{"compound": "InGa5N6", "space_group": "Cm", "system": "+1% uniaxial strain along [100]", "method": "GLLB-SC", "effective mass of electrons [m₀]": 0.16}
{"compound": "Hf₆C₅", "space_group": "C2/m", "system": "(001) plane strained biaxially by +2.4%", "method": "PBEsol", "density of states within about 0.4 eV of the Fermi energy [states/eV per atom]": 0.242, "E_strained − E_unstrained [meV per atom]": 20.40, "mean biaxial stress (tension positive) [GPa]": 10.20}
{"compound": "AlBP₂", "space_group": "P4̄m2", "method": "GW (G0W0@PBE)", "theoretical band gap [eV]": 1.51}
{"compound": "L12 Ni3Fe", "space_group": "Pm-3m", "method": "PBE", "incompressibility [GPa]": 195}
{"compound": "ordered WGe₀.₅Si₁.₅", "space_group": "I4₁md", "system": "uniaxial strain ε = -1% along [001]", "method": "r2SCAN", "remark": "doubtful", "density of states within about 0.4 eV of the Fermi energy [states/eV per atom]": 0.112}
{"compound": "HfWO5", "space_group": "Pmn21", "system": "-0.5% biaxial strain in the (010) plane", "method": "PBEsol", "theoretical minimum direct band gap [eV]": 0.865}
{"compound": "ordered Ta₀.₇₅Nb₀.₂₅C", "space_group": "Fmmm", "method": "revPBE", "density of states within about 0.4 eV of the Fermi energy [states/eV per atom]": 0.315}
{"compound": "Mg₁₄CuFeO₁₆", "space_group": "P4/mmm", "method": "PBEsol", "volume per atom [Å^3/atom]": 9.4}
{"compound": "wurtzite ZnSe", "space_group": "P63mc", "method": "PET-OMat-S (machine-learned potential)", "arithmetic mean of the Voigt and Reuss shear moduli [GPa]": 26.75, "Young's modulus (Voigt–Reuss–Hill average) [GPa]": 69.18, "elastic constant C11 [GPa]": 93.89, "elastic constant C12 [GPa]": 42.40, "elastic constant C13 [GPa]": 30.16, "elastic constant C33 [GPa]": 108.9, "expt.": "ZnSe (F-43m): shear modulus 28.5 GPa (polycrystal), Young's modulus 70.3 GPa"}
{"compound": "CuZnO₂", "space_group": "P4mm", "method": "LDA", "volume per atom [Å^3/atom]": 11.1}
{"compound": "Hf₅P₅O₂", "space_group": "C2/m", "method": "SevenNet-0 (machine-learned potential)", "remark": "doubtful: it relaxed to a cell whose proportions differ from the given one's by over 8%", "arithmetic mean of the Voigt and Reuss shear moduli [GPa]": 51.45, "Young's modulus (Voigt–Reuss–Hill average) [GPa]": 138.2, "Hill-averaged Poisson ratio": 0.344, "longitudinal wave velocity of the polycrystalline aggregate [km s⁻¹]": 4.815, "aggregate shear-wave velocity V_S [km s⁻¹]": 2.351, "Θ_D (elastic) [K]": 311.7}
{"compound": "GeSb₂SeTe₃", "system": "2D slab", "method": "HSE06@PBE", "theoretical minimum direct band gap [eV]": 0.734}
{"compound": "ZnSn₂O₃", "system": "2D slab", "method": "HSE06", "theoretical band gap [eV]": 2.97}
{"compound": "Zr₄AlSiC₂", "space_group": "Pm", "system": "under 20 GPa pressure", "method": "CHGNet 0.3.0 (machine-learned potential)", "volume per atom [Å^3/atom]": 14.7}
{"compound": "In4AlSb5", "space_group": "I-4", "method": "PBE", "ΔH_f [eV/atom]": -0.13}
{"compound": "η-Cu₂In", "system": "under 5 GPa pressure", "method": "PET-OMat-S (machine-learned potential)", "volume per atom [Å^3/atom]": 14.7}